Relaxed structures from a DFT study of an ordered monolayer of the carboxylic acid C9H18O2 (R-COOH → RCOO* + H*, R = octyl, H* on a surface anion) on bare anatase TiO2(101)

They can include metastable forms, forms that only their symmetry keeps from distorting, and reference structures, such as a clean host or a free molecule. Many lattices were held, and may come from another functional. Learned potentials proposed many of the starting structures, and made any amorphous part.

A slab (18 C, 36 H, 36 O and 16 Ti atoms), relaxed in rev-vdW-DF2 with the first 12 atoms held:
106
Lattice="1.8875 5.1237 0 -7.5501 0 0 0 0 42" pbc="T T F"
O -3.777 1.525 1
O -0.002 1.525 1
O -5.664 3.627 1.66
O -1.889 3.627 1.66
Ti -3.776 3.12 1.878
Ti -0.001 3.12 1.878
Ti -3.777 0.345 2.408
Ti -0.002 0.345 2.408
O -3.777 5.083 2.402
O -0.002 5.083 2.402
O -3.776 2.171 3.378
O -0.001 2.171 3.378
O -5.663 5.036 4.483
O -1.888 5.036 4.483
Ti -3.777 1.65 5.317
Ti -0.002 1.651 5.317
O -5.665 2.072 5.396
O -1.89 2.072 5.396
O -3.776 3.568 5.987
O -0.001 3.568 5.987
Ti -5.664 3.928 6.086
Ti -1.889 3.928 6.087
O -3.781 0.64 6.888
O -0.006 0.64 6.888
O -5.659 3.565 8.052
O -1.884 3.564 8.052
Ti -3.779 0.252 8.805
Ti -0.004 0.253 8.804
O -5.668 0.656 8.931
O -1.893 0.655 8.932
O -3.777 2.121 9.568
O -0.002 2.121 9.568
Ti -5.665 2.495 9.696
Ti -1.89 2.494 9.697
O -5.685 4.346 10.408
O -1.912 4.346 10.409
O -5.649 2.192 11.648
O -1.874 2.191 11.646
Ti -5.684 4.047 12.314
Ti -1.908 4.048 12.313
O -3.801 4.449 12.4
O -0.026 4.448 12.399
O -3.795 0.739 13.175
O -0.02 0.74 13.176
Ti -5.709 1.131 13.309
Ti -1.934 1.131 13.31
O -5.741 2.977 13.982
O -1.967 2.975 13.98
H -5.973 3.376 14.897
H -2.203 3.375 14.896
O -5.642 0.442 15.1
O -1.869 0.439 15.098
C -4.869 0.153 16.12
C -1.091 0.161 16.12
O -2.471 4.146 16.262
O 1.312 4.158 16.268
H -0.12 1.964 16.533
H -3.892 1.949 16.555
C -4.618 1.289 17.074
C -0.844 1.309 17.061
H -5.53 1.902 17.143
H -1.757 1.921 17.122
H -6.971 0.326 18.371
H -3.195 0.284 18.364
C -4.099 0.909 18.457
C -0.324 0.955 18.451
H 0.735 2.823 18.718
H -3.04 2.77 18.77
H -4.847 0.28 18.976
H -1.073 0.339 18.983
C -3.808 2.163 19.286
C -0.032 2.228 19.251
H -4.712 2.8 19.308
H -0.936 2.865 19.259
H -2.466 1.226 20.707
H -6.241 1.328 20.698
C -3.361 1.877 20.719
C 0.416 1.981 20.691
H -6.03 3.829 20.897
H -2.258 3.717 20.985
H -4.144 1.297 21.245
H -0.369 1.421 21.233
C 0.723 3.281 21.436
H -0.165 3.941 21.397
C -3.056 3.153 21.505
H -3.944 3.813 21.489
H -5.533 2.415 22.94
C -6.409 3.089 22.894
H -1.761 2.229 22.971
C -2.637 2.904 22.954
H -5.264 4.913 23.038
H -1.483 4.713 23.184
H 0.336 2.569 23.446
H -3.441 2.361 23.487
H 0.605 5.085 23.537
C 1.477 4.407 23.596
C -2.296 4.187 23.715
H -3.162 4.873 23.689
H -4.824 3.522 25.147
C -5.661 4.232 25.057
H -1.04 3.229 25.217
C -1.886 3.932 25.165
H -7.229 0.062 25.506
H -2.713 3.49 25.743
H 1.059 3.839 25.663
H -1.583 4.862 25.673

A slab (18 C, 36 H, 52 O and 24 Ti atoms), relaxed in rev-vdW-DF2 with the first 18 atoms held:
130
Lattice="-5.6626 -5.1237 0 5.6626 -5.1237 0 0 0 42" pbc="T T F"
O -0.002 -8.722 1
O -1.889 -3.598 1
O 1.886 -3.598 1
O -1.889 -6.62 1.66
O 1.886 -6.62 1.66
O -0.002 -1.496 1.66
Ti -0.001 -7.128 1.878
Ti -1.889 -2.004 1.878
Ti 1.886 -2.004 1.878
Ti -0.002 -9.903 2.408
O -3.777 -5.164 2.402
O -0.002 -5.164 2.402
O 3.773 -5.164 2.402
Ti -1.89 -4.779 2.408
Ti 1.885 -4.779 2.408
O -0.001 -8.077 3.378
O -1.889 -2.953 3.378
O 1.886 -2.953 3.378
O -1.893 -5.212 4.483
O 1.885 -5.209 4.483
O 0 -0.088 4.481
Ti -0.006 -8.587 5.321
Ti -1.889 -3.47 5.324
Ti 1.885 -3.476 5.325
O -1.892 -8.173 5.396
O 1.885 -8.178 5.401
O -0.001 -3.048 5.394
O -3.778 -6.676 5.992
O -0.005 -6.68 5.98
O 3.774 -6.679 5.981
Ti -1.893 -6.31 6.078
Ti 1.886 -6.317 6.084
Ti -0.002 -1.186 6.068
O -0.016 -9.611 6.885
O -1.877 -4.489 6.889
O 1.883 -4.482 6.896
O 1.883 -6.69 8.026
O -1.892 -6.687 8.058
O -0.003 -1.56 8.055
Ti -0.005 -9.992 8.809
Ti -1.893 -4.879 8.822
Ti 1.885 -4.897 8.824
O -3.779 -4.498 8.906
O 3.765 -4.479 8.948
O 0.003 -4.479 8.951
O -0.003 -8.125 9.513
O -1.893 -3.004 9.514
O 1.884 -3.014 9.604
Ti 1.884 -7.772 9.665
Ti -1.893 -7.747 9.678
Ti -0.003 -2.621 9.661
O 1.888 -5.971 10.388
O -1.915 -5.897 10.437
O 0.016 -0.761 10.432
O 1.881 -8.167 11.602
O -1.773 -8.067 11.619
O -0.119 -2.924 11.606
Ti 1.894 -6.323 12.335
Ti 0.019 -1.056 12.338
Ti -1.913 -6.204 12.364
O -3.784 -5.878 12.513
O -0.005 -5.888 12.49
O 3.775 -5.883 12.501
O 1.889 -4.33 12.674
Ti 0.047 -4.026 13.132
O -1.867 -4.419 13.232
Ti 3.706 -4.012 13.18
O -0.034 -9.54 13.257
Ti -3.78 -3.9 13.374
O 1.892 -7.307 13.935
O -1.945 -7.344 13.984
O 0.007 -2.222 13.976
H 0.654 -2.11 14.716
H -2.573 -7.056 14.754
O 2.999 -4.609 15.044
O 0.733 -4.516 14.963
O -3.817 -4.568 15.284
C 1.836 -4.879 15.504
O -3.642 -6.754 15.789
C -4.102 -5.59 16.005
H -0.057 -6.776 16.269
H 2.406 -6.528 16.702
C 1.718 -5.668 16.785
H -0.716 -1.943 16.778
H -0.129 -9.75 16.885
C 0.285 -6.11 17.082
H -0.379 -5.228 17.052
C -5.057 -5.401 17.166
H 2.116 -5.025 17.595
C -0.073 -1.578 17.602
H 0.7 -2.352 17.754
H -1.678 -7.882 17.895
H -4.46 -4.978 17.999
C 0.126 -6.808 18.43
H -2.261 -3.06 18.423
H 0.774 -7.705 18.473
H -1.967 -6.308 18.64
C -1.325 -7.21 18.702
H 4.009 -5.758 18.756
C -0.902 -1.438 18.876
H 0.477 -6.137 19.239
C -1.605 -2.742 19.258
H -0.848 -3.542 19.371
H 2.319 -3.814 19.524
H -0.244 -1.119 19.708
H -0.89 -8.784 20.124
C -1.529 -7.882 20.059
H -3.775 -4.272 20.1
C 2.681 -3.148 20.334
H 2.042 -2.244 20.289
H 2.473 -6.965 20.424
C -2.428 -2.637 20.541
H -1.179 -7.202 20.862
C -3.121 -3.942 20.932
H -2.361 -4.74 21.056
H 0.632 -4.887 21.172
H -1.773 -2.31 21.372
H 3.111 -4.754 21.715
C 2.482 -3.845 21.681
H 0.321 -0.335 21.785
C 1.024 -4.215 21.955
H 0.384 -3.317 21.97
H 0.958 -8.151 22.08
C -3.954 -3.829 22.209
H 2.856 -3.186 22.488
C -4.654 -5.135 22.584
H -3.923 -5.945 22.741
H 0.908 -4.727 22.923
H -3.299 -3.505 23.039
H -5.244 -5.031 23.508

A slab (9 C, 18 H, 34 O and 16 Ti atoms), relaxed in rev-vdW-DF2 with the first 12 atoms held:
77
Lattice="1.8875 5.1237 0 -7.5501 0 0 0 0 42" pbc="T T F"
O -3.777 1.525 1
O -0.002 1.525 1
O -5.664 3.627 1.66
O -1.889 3.627 1.66
Ti -3.776 3.12 1.878
Ti -0.001 3.12 1.878
Ti -3.777 0.345 2.408
Ti -0.002 0.345 2.408
O -3.777 5.083 2.402
O -0.002 5.083 2.402
O -3.776 2.171 3.378
O -0.001 2.171 3.378
O -5.662 5.036 4.469
O -1.89 5.032 4.48
Ti -3.776 1.649 5.335
Ti -0.003 1.664 5.336
O -5.663 2.067 5.393
O -1.892 2.067 5.396
O -3.777 3.566 5.98
O -0.003 3.565 5.974
Ti -5.662 3.949 6.032
Ti -1.892 3.941 6.062
O -3.774 0.616 6.894
O -0.011 0.623 6.884
O -5.674 3.536 8.005
O -1.891 3.522 8.044
Ti -3.782 0.183 8.854
Ti -0.013 0.212 8.852
O -5.669 0.593 8.913
O -1.899 0.586 8.944
O -3.781 2.082 9.512
O -0.012 2.078 9.531
Ti -5.665 2.485 9.55
Ti -1.903 2.466 9.647
O -5.672 4.26 10.408
O -1.903 4.253 10.442
O -5.645 2.039 11.498
O -1.922 2.011 11.615
Ti -5.678 3.896 12.427
Ti -1.907 3.869 12.437
O -3.785 4.255 12.458
O -0.021 4.274 12.469
Ti -5.669 1.113 13.019
O 0.013 0.608 13.173
Ti -1.912 1.065 13.23
O -3.813 0.582 13.267
O -5.692 2.729 13.894
O -1.91 2.771 13.986
O -1.734 0.2 15.174
H -1.159 3.238 15.22
H -6.456 0.238 15.677
C 0.347 4.332 15.908
O -0.494 3.327 16.012
H -5.557 3.188 16.445
C -6.805 0.115 16.719
H -4.075 0.964 16.754
C -5.986 4.154 16.767
H 0.323 1.09 17.015
H -3.309 3.897 17.255
C -3.745 4.846 17.623
C -4.526 0.769 17.748
H 1.213 3.991 17.802
H -1.836 1.57 17.945
H -4.963 1.726 18.087
H -1.125 4.501 18.416
H -4.138 4.626 18.636
C -3.441 0.344 18.739
C -2.324 1.373 18.919
H 0.366 2.147 19.149
H -2.765 2.339 19.233
H -3.914 0.149 19.722
H 1.042 5.096 19.66
C -1.272 0.951 19.948
C -0.144 1.971 20.11
H -0.534 2.94 20.461
H -6.937 1.63 20.834
H -1.766 0.785 20.923
